ThNa2Sb2 [P-3m1], strained +0.75% in shear between [1-100] and [11-20]; PBEsol (remark: doubtful); electron effective mass m*: 0.50 m₀
Cu7Ag [P-6m2], +1.5% biaxial strain in the (10-10) plane; EAM (force field); total energy per atom referenced to zero strain: 3.097 meV/atom; mean biaxial stress (tension positive): 2.570 GPa